Simulation summary

compound	system	theory	remark	bond length Si-O [Å]	shortest bond length Si-C [Å]	longest bond length Si-C [Å]	bond length Si-O (to the adsorbate) [Å]
low-cristobalite SiO$_2$ (101) facet carrying trimethylsilyloxy groups at 2.4/nm² and OH at 2.4/nm²	surface Si atom (bonded to O and 2 C, and to O of the adsorbate; 1.3 Å below the adsorbate-free surface's top heavy atom) beside reacted HCOOH (turned into C2H5O2 (with CH3 from the slab, on Si)), coverage 0.61 per nm²	r²SCAN+rVV10	one of several forms of this termination; other products may be lower	1.63	1.85	1.86	1.66